First-principles data

formula; space group; system; theory; remark; result
CoNi2Cu; R3m, #160; -1.2% axial strain in the [11-20] direction; PBE; -; average transverse strain 0.344 %
Hg6SSe5; P3m1; -; PET-MAD-S 1.6 (machine-learned potential); without LO-TO splitting; top zone-centre optical mode 239 cm-1